We ran DD-PBE0 on HSE06 geometries on a C substitutional on O complexed with a N substitutional on O (C$_{O}$–N$_{O}$) in α-Al$_2$O$_3$ [R-3c, rhombohedral] (charge 0, spin 1/2, about C1 symmetry, nucleus: Al with 5 O at 1.84 to 2.01 Å and 1 N at 1.92 Å, 2.81 Å from the atom with the most spin) (remark: the sign means little, as η is near 1) and found that its quadrupole coupling constant C$_Q$(²⁷Al) is 4.60 MHz.

We ran ωB97M-V//ωB97X-D3(BJ) on gaseous Si2 (name: disilicon) and found that its energy change of the cation on relaxation from the neutral geometry is -0.01 eV and its energy change on structural relaxation of the anion after vertical electron attachment is -0.03 eV.